Calculated properties

ωB97X-D3(BJ) run on gaseous NbCl5(py)⁺, doublet, cation of: pentachloro(pyridine)niobium finished: Hirshfeld charge on Nb = 0.75 e, minimum Hirshfeld charge on a single Cl atom = -0.04 e, maximum Cl partial atomic charge (Hirshfeld) = 0.02 e, HPA charge on the py ligand = 0.33 e, Hirshfeld Nα − Nβ for the Nb atom = 0.00, lowest spin population on an individual chlorine atom from Hirshfeld analysis = 0.00
ωB97X-D3(BJ) run on gaseous NbO(OH)(OiPr)2⁻, doublet, anion of: hydroxodiisopropoxooxoniobium finished: Hirshfeld charge on Nb = 0.71 e, Hirshfeld net atomic charge of the lone O substituent at the central Nb = -0.54 e, Hirshfeld partial charge of the OH fragment = -0.35 e, Hirshfeld charge on each isopropoxo ligand = -0.41 e, Hirshfeld Nα − Nβ for the Nb atom = 0.78, Hirshfeld spin on the terminal O bound directly to the central Nb = 0.03